Simulation summary

According to r²SCAN, orthorhombic HfW2TiO8 (Imm2, #44) has a computed energy band gap of 0.0 eV.

According to HSE06, a (110)-oriented cubic V2MoMn surface (F-43m, #216) (thickness t = 4.2 Å) has a computed energy band gap of 0.0 eV.

According to HSE06, monoclinic TaMoS3Te (P2/m, #10) has a computed energy band gap of 0.0 eV.

At the HSE06 level, a (100)-oriented tetragonal LiSrBi surface (P4/nmm, #129) (thickness t = 4.8 Å) shows a computed energy band gap of 0.8 eV.

At the r²SCAN level, a (110)-oriented cubic LiMoOsAl surface (F-43m, #216) (thickness t = 6.4 Å) shows a computed energy band gap of 0.0 eV.

At the HSE12s level, a 2D form of rhombohedral LaFAt2 (R3m, #160) (4L) shows a computed energy band gap of 3.1 eV.

According to LDA, Nb2Ni2GeSi (Pmc21) has a computed energy band gap of 0.0 eV.

According to rev-vdW-DF2, a film, in (10-10) orientation, of Ti4Nb3Pt2 (thickness ≈ 8 Å, indices referred to the ordered cell, Au substituted for the outermost Pt) has a computed energy band gap of 0.0 eV.